{"compound": "Ga3Al2BAs6", "space_group": "P3m1", "system": "Si substituting for Al (site 1 of 2), 1 in 6", "method": "DFT-r2SCAN", "energy of substitution [eV]": 2.03}
{"compound": "tetragonal PtIn₄(101) surface", "space_group": "P4/nbm", "system": "thickness t = 8.5 Å", "method": "v2-sregTM", "N(E) within ~0.2 eV of EF [states/eV per atom]": 0.502}
{"compound": "orthorhombic In₂GaN₃", "space_group": "C222₁", "system": "neutral gallium vacancy, 24-atom host supercell, chemical potentials taken from the elemental phases", "method": "DFT-PBEsol", "E_form [eV]": 7.67}
{"compound": "NaHg2GaO4", "space_group": "I-42m", "method": "TASK", "CBM effective mass [mₑ]": 0.21}